Calculated properties

We ran rev-vdW-DF2 on the (110) surface of TaTi (space group Pm-3m) (4.6 Å film) and found that its average DOS within approximately ±0.2 eV of the Fermi level is 1.535 states/eV per atom.